Simulation summary

- reaction of ZnCl2 with SiH4 to form Zn(SiH3)Cl and HCl in the gas phase: ωB97X-D3(BJ) distance between the newly bonded Zn and Si atoms in the first product 2.34 angstrom, Mayer bond order of the first product's new zinc–silicon bond 0.98, Hirshfeld partial charge on the Zn atom of the first product 0.42 e, H-Cl bond length in the second product (bond formed by the reaction) 1.28 angstrom, Mayer's bond order for the new hydrogen-chlorine bond in the second-listed product 0.99
- gaseous Zn(SiMe3)2, name: bis(trimethylsilyl)zinc: ωB97X-D3(BJ) distance from the zinc centre to a ligand silicon atom 2.396 angstrom, ∠Si–Zn–Si 180 deg
- gaseous Zn(SiH3)⁺, singlet, cation of: (silyl)zinc: ωB97X-D3(BJ) distance between the zinc and silicon atoms 2.455 angstrom
- gaseous Zn(SiH3), name: (silyl)zinc: ωB97X-D3(BJ) distance between the zinc and silicon atoms 2.486 angstrom
- gaseous Zn(SiH3)Cl: PBE0-D3(BJ) distance from the central Zn to the ligand Si atom 2.327 angstrom, distance from the central Zn to the ligand Cl atom 2.099 angstrom, intrinsic atomic orbital partial charge on the central zinc 1.10 e, net Bader charge on the Zn center 0.58 e
- gaseous Zn(SiH3)2, name: bis(silyl)zinc: ωB97X-D3(BJ) distance from the zinc centre to a ligand silicon atom 2.377 angstrom, ∠Si–Zn–Si 180 deg